DFT results

orthorhombic SrIn (Fdd2, orthorhombic), r²SCAN geometry, c < a < b setting by GGA-PBEsol → mean Fermi velocity vF 3.09 ×10⁵ m/s
β-brass (CuZn) (Pm-3m), r2SCAN structure by r²SCAN → mean Fermi velocity vF 14.2 ×10⁵ m/s